DFT results

According to r2SCAN+rVV10, the etch reaction ZrF4(s) + pyridine(g) → ZrF4(py)(g) (py = pyridine) of ZrF4 bulk phase (space group C2/c) has a net reaction energy per atom removed of 1.46 eV. According to DFT-PBEsol, layered hexagonal (held flat) Al0.83Sc0.17N with Gd on 8.33% of the cation sites (stress-free, one quasi-random Al36Sc8Gd4N48 cell) (remark: not checked against measurements) has an a lattice parameter of 3.428 Å and a lattice parameter c of 4.324 Å.